r2SCAN run on P at the (21-31) twin boundary in hcp Ru, 1.07 solute atoms per nm² (remark: this method missed its lab check) finished: segregation energy at the most stable site, relative to the most stable site in bulk Ru (negative = bound) = -2.00 eV